Calculated properties

WNbSi4 (space group C2/m), neutral Si-on-W antisite, 36-atom cell, from the pure elements
functional: r2SCAN
remark: doubtful: it includes the strain energy of another functional's geometry
defect formation energy: 3.98 eV

WO$_3$ (space group #63), $\mathrm{V_{O}}^{0}$ (next to 1 W), W-rich environment, 32 atoms per supercell
functional: PBEsol
remark: doubtful
defect formation energy: 1.02 eV

Ti$_2$MoWH$_2$ (space group #8), $\mathrm{W_{Mo}}^{0}$, pure-element reservoirs, 24-atom supercell
functional: r2SCAN
remark: doubtful: it includes the strain energy of another functional's geometry
defect formation energy: 0.15 eV

NaGaSe$_2$ (space group #140), $\mathrm{V_{Ga}}^{0}$, pure-element reservoirs, 32-atom supercell
functional: PBEsol
remark: doubtful
defect formation energy: 4.43 eV